Calculated properties

| compound | case | theory | remark | reactive adsorption energy from the gas (negative if exothermic) [eV] |
|---|---|---|---|---|
| OH adsorbed on GaN(0001) with 3/4 ML Cl (three Cl per four top Ga atoms) | coverage 0.95 per nm², reacted: its O on 2 Ga, Cl came loose from the slab, and in the surface 3 Ga-Cl bonds opened | rev-vdW-DF2//r2SCAN+rVV10 | not checked against measurements; the slab has an unscreened polarization field; other products may be lower | -2.00 |